compound & symmetry & system & theory & remark & result \\
\hline
fluorinated wurtzite ZnO(0001), with 5.6 bridging F per nm² & - & etch step *ZnF2 + *O + HF(g) + H2O(g) → *ZnF2-F + *O-H + H2O(g), where F is shared with Zn and Zn (HF splitting its H-F bond over ZnF2 and O, with H2O as the proton's relay), 1.08 nm² slab cell & rev-vdW-DF2//r²SCAN+rVV10 & not checked against measurements; other bonds change too; the polar slab has an unscreened field; the product isn't quite the equation's & reaction energy from the separated reactants to the separated products -0.57 eV; reaction energy before product desorption, relative to the separated reactants -1.58 eV; product desorption energy 1.02 eV \\
ruthenium monosilicide & Pm-3m, No. 221 & Nb_Si center, Δμi ≤ 0 and vacancy E_f ≥ 0 as the only bounds on the rich limits, no limits from other compounds & optB86b-vdW on r²SCAN geometries & not checked against measurements; may not be converged with the cell's size & Nb impurity formation energy in the Ru-rich limit, referenced to bulk Nb 0.42 eV; Nb impurity formation energy in the Si-rich limit, referenced to bulk Nb 1.03 eV \\
bare W(110) & - & Cl atom (bonded to Ta, and to 2 W of the surface; one of 2 alike) of intact adsorbed TaCl5, coverage 0.88 per nm² & PBEsol ΔSCF on r²SCAN+rVV10 geometries & its lab check passed, but had no case like this; partly dissociated, with a bond stretched by over 18%; at best metastable, as a reacted form is lower & Cl 2p3/2 BE (vs. EF, one-point calibration to experiment) 199.25 eV \\
monoclinic ZrO2 & P21/c & vanadium (V, which isn't a vacancy) on Zr's site, net spin 0 μB at charge +1 and 1 μB at charge 0 & HISS & the host also self-traps holes; such values missed their lab check & emission bandwidth at 0 K for hole capture by a center of charge 0 0.50 eV \\
pristine Al(111) & - & Cl atom (in Cl4Ta; bonded to Ta; one of 2 alike) of the adsorbed product of the step TaCl5 → TaCl4* + Cl*, 0.91 nm⁻² coverage & r²SCAN ΔSCF on r²SCAN+rVV10 geometries & not checked against measurements; the product may have lower forms & ΔEB(Cl 2p3/2) + Φ(adsorbate-free surface), relative to the average over 5 Cl bonded to Ta in gaseous TaCl5 -3.47 eV; initial-state part of the Cl 2p3/2 shift (relative to Cl bonded to Ta in gaseous TaCl5, a mean over 5 such atoms, after adding the adsorbate-free surface's work function) -1.23 eV; final-state (screening) part of the Cl 2p3/2 shift (relative to Cl bonded to Ta in gaseous TaCl5, a mean over 5 such atoms, after adding the adsorbate-free surface's work function) -2.24 eV \\
4H-SiC & P63mc & Sc on Si's site next to Si on C's site, in its lowest form at each charge & r2SCAN & its two charges lie on unlike sites or axes; not checked against measurements & (+/3+) charge transition level above the VBM 0.54 eV; pressure coefficient of the (+3/+1) transition level relative to the valence band maximum 21 meV/GPa; pressure coefficient of the (+3/+1) transition level relative to the conduction band, as depth below the CBM -19 meV/GPa \\
hydroxylated monoclinic HfO2(001), with 7.6 bridging OH per nm² & - & band of the O-H stretch of hydrogen-bonded OH bonded to two Hf (one mode per cell) at the reacting site after the step O-H* + O-MoO2Cl* → (O)2MoO2* + HCl (earlier: MoO2Cl2 binds at O-H and loses Cl as HCl), 1.1 nm² cell & PBEsol & such values missed their lab check in r2SCAN+rVV10; the product may have lower forms & wave number (harmonic) 2551 cm⁻¹ \\
alpha-quartz SiO2 & P3221 & Mg on Si's site next to Mg on Si's site, in its lowest form at each charge & HSEsol & depends on the cell's size; not checked against measurements & pressure coefficient of the (0/-1) transition level relative to the valence band maximum 67 meV/GPa; pressure coefficient of the (0/-1) transition level relative to the conduction band, as depth below the CBM 37 meV/GPa \\
aluminum nitride & - & B_Al–O_N pair, charge 0, spin 1/2, about Cs symmetry, nucleus: Al with 4 N at 1.87 to 1.90 Å, 4.82 Å from the atom with the most spin, mean of 2 alike & HSE06 & the isotropic part lacks core polarization & ²⁷Al Fermi contact coupling A_iso 15.8 MHz; ²⁷Al anisotropic hyperfine constant b (A∥ = a + 2b) 0.83 MHz \\
non-crystalline Al2O3 carrying 7.2 OH per nm² of surface & - & C atom (in C12H33N4Zr; bonded to 2 H, N and C; one of 4 alike) of reacted Zr(NEtMe)4 (turned into C12H33N4Zr (with H from the slab, on O)), 0.45 nm⁻² coverage & PBEsol ΔSCF on r²SCAN+rVV10 geometries & not checked against measurements; one small patch, and a learned potential made the glass; the surface is metastable, as it has a lower form; other products may be lower & ΔEB C 1s (ref. C bonded to 2 H, N and C in gaseous TEMAZ) -0.01 eV \\
non-crystalline Ga2O3 & - & Ga atom (bonded to 5 O; 3.08 Å from the defect) at interstitial H (charge -1; as H on metal; nearest metals Ga at 1.6 Å, Ga at 2.3 Å, Ga at 3.0 Å, Ga at 3.1 Å and Ga at 3.2 Å) & r2SCAN & not checked against measurements; a learned potential made the glass; usually not the lowest form at this charge; without the cell's charged background, about 0.2 eV higher per unit of positive charge; with the core hole its sign may differ & initial-state contribution to the Ga 1s binding energy shift from the average over Ga atoms in the defect-free film -0.24 eV; defect-induced initial-state shift in the Ga 1s binding energy of the same atom 0.05 eV \\
(0001) surface of β-Si3N4 covered with NH2 (6.0 nm⁻²) and NH (6.0 nm⁻²) & - & reaction N-H* + ZrCp(NMe2)3 → N-Zr(NMe2)3* + CpH (first ligand exchange), A_cell = 1.50 nm² & HSE06-D3(BJ)//r²SCAN+rVV10 & r2SCAN+rVV10 missed its lab check on barriers; a higher saddle may lie on the way & activation energy from the adsorbed state 2.06 eV; energy of the transition state with respect to the infinitely separated reactants 1.19 eV; reverse energy barrier from the product state before desorption 1.03 eV; maximum rise in energy from any state to a later one on the full reaction and desorption profile 2.06 eV \\
amorphous indium gallium oxide with an atomic In:Ga ratio of 1:5 & - & O atom (bonded to 1 In and 2 Ga at 1.89 to 2.13 Å), non-defective cell, melt-quench realization 7 & LAK on r²SCAN geometries & such values missed their lab check; a learned potential made the glass & ¹⁷O C_Q 5.31 MHz \\
thermal ALD of NiSi on Ni/Si-terminated NiSi(010) (axes b < a < c) from Ni(CH2CHCH2)2, then SiH3Cl & - & doses: 10 Pa for 2 s then 100 Pa for 10 s, with 5 s purges & a mean-field microkinetic model on RPBE//rev-vdW-DF2 (worse than guessing on published processes) & this model missed its lab check; growth from the precursor alone may be false; the precursor already loosens a ligand as it lands; the model has no sink for the precursor's carbon, so any that stays limits growth; some by-products' volatility is assumed; saturation is unsure, as dense layers rebuild the surface; no growth of NiSi, with solid C favoured; that may be false, as this functional puts deposition too far uphill; a gap in growth may be false, as a full layer can jam in the model & net Ni growth per cycle at 100 °C 0.013 atoms/nm²; net Si growth per cycle at 100 °C 0.013 atoms/nm² \\
a-In–Ga–Zn–O with cation ratio In:Ga:Zn = 2:1:1 & - & O atom (bonded to 3 In and 1 Zn at 2.05 to 2.19 Å), non-defective cell, melt-quench realization 8 & LAK on r²SCAN geometries & such values missed their lab check; a learned potential made the glass & ¹⁷O C_Q 2.63 MHz \\
gaseous PCl2(NEt2) & - & name: dichloro(diethylamino)phosphine & binary-encounter-Bethe (BEB) theory on G0W0 levels//ωB97X-D3(BJ) & this method missed its lab check & peak total electron-impact ionisation cross-section 24.2 Å² \\
gallium(III) phosphide & - & Mg_Ga–V_P pair, charge 0, atom: Mg with 3 P at 2.49 to 2.51 Å, part of the defect & r²SCAN ΔSCF & such values missed their lab check, which had only other elements; one k-point can split like atoms by about 0.3 eV; the frozen core may make Mg's shifts 10 to 20% too large & ΔEB(Mg 2p) relative to Mg_Ga (q = -1) 1.15 eV; initial-state contribution to the Mg 2p core-level shift relative to substitutional Mg on the Ga site in charge state -1 1.32 eV; final-state relaxation contribution to the Mg 2p BE shift (reference: Mg on the Ga sublattice at charge -1) -0.17 eV \\
dissociation of adsorbed Ti(CH3)Cl3 into adsorbed TiCl3 and CH3 on the Si-terminated (111) surface of C54 TiSi2 carrying 5.9 I atoms per nm² & - & slab cell with a surface area of 1.36 nm² & harmonic transition-state theory on RPBE//rev-vdW-DF2 & an adsorbed state may be short-lived; the layer has a lower arrangement that the search missed; only an estimate, as no saddle converged; may be too fast, as any rise to the separated fragments isn't counted; the reactant is unbound in this method, so this means little & log10(kf/s⁻¹) at 200 °C 2.7; log10(kf/s⁻¹) at 300 °C 4.2; log10(kf/s⁻¹) at 400 °C 5.2 \\
Si-Ge bond breaking by acid hydrolysis (H3O⁺, aqueous) in the SiH2(OH)-GeH3 cluster model of SiGe & - & 3 additional explicit water molecules, 1 M etchant, direct pathway without adduct formation & PBE0-D3(BJ)/SMD//B3LYP-D4 & this method missed its lab check; the change with temperature is unreliable; probably too high, as the hydronium must stay beside the bond; ωB97M-V's barriers for Ge and SiGe are far above those from measured etch rates & log₁₀(k_TST/s⁻¹) per bond (80 °C, [etchant] = 1 M) -8.1; log₁₀(k_TST/s⁻¹) per bond (160 °C, [etchant] = 1 M) -6.0 \\
amorphous gallium zinc oxide with an atomic Ga:Zn ratio of 5:1 & - & O atom (bonded to 2 Ga and 1 Zn; 3.13 Å from the defect) at an O vacancy (charge 0; the missing O was bonded to 3 Ga; nearest metals Ga at 1.5 Å, Ga at 1.5 Å, Ga at 2.4 Å, Ga at 2.9 Å and Ga at 3.3 Å) & HSE06 on r²SCAN geometries & such values missed their lab check; a learned potential made the glass & ¹⁷O C_Q 6.51 MHz \\
amorphous In-Ga oxide (In:Ga = 1:2) & - & O atom (neighbours Ga at 1.84 Å (which has 4 O), Ga at 1.90 Å (4 O), In at 2.11 Å (5 O); 2.45 Å from the defect) at an O vacancy (charge +2; the missing O was bonded to 2 In and 2 Ga; nearest metals Ga at 2.3 Å, In at 2.4 Å, Ga at 2.4 Å, In at 2.4 Å and Ga at 3.3 Å) & LAK ΔSCF on r²SCAN geometries & not checked against measurements; a learned potential made the glass; without the cell's charged background, about 0.2 eV higher per unit of positive charge & EB(O 1s) − ⟨EB(O 1s, defect-free film)⟩ 0.30 eV \\
(Si, Ce)-codoped t-Hf0.5Zr0.5O2 (P42/nmc) with dopants on 6.25% and 6.25% of cation sites, respectively & - & unstressed, disorder represented by a single Hf14Zr14Si2Ce2O64 quasirandom cell & r2SCAN & not checked against measurements; the tetragonal cell is distorted, and is tetragonal only on average; the cell is held, and may deform if free & mean optical dielectric constant 4.90 \\
glassy SnO2 & - & one H2O molecule, most stable site in a single supercell, center 1.72 Å from the nearest unperturbed host atom, shortest guest–host distance d(H–O) = 1.38 Å & r²SCAN on r²SCAN+rVV10 geometries & not checked against measurements; a learned potential made the glass; bonds of the glass change; for the intact gas, which may also react with the glass & dissolution energy (referenced to the free gas, negative if favorable) -0.48 eV \\
a free-standing (001) film of 6 cation layers cut from antipolar orthorhombic (Pbca) Hf0.5Zr0.5O2 & - & indexed on a 10.0 × 5.2 × 5.1 Å cell, Hf and Zr in alternate planes, bare, doped with 1 La for Hf and 1 interstitial H per 53 Å² cell, dopants in the middle layers & one-shot HSE06 on r²SCAN+rVV10 orbitals and geometries & not checked against measurements; the k-mesh can miss a band edge & ionization energy of the surface with the higher vacuum level 7.86 eV; ionisation energy I measured to the lower of the slab's two vacuum levels 7.68 eV; E_vac − E_CBM at the surface with the higher vacuum level 2.71 eV; electron affinity (E_vac − EC), lower-E_vac surface 2.54 eV; theoretical electronic band gap (counting any surface states) 5.14 eV \\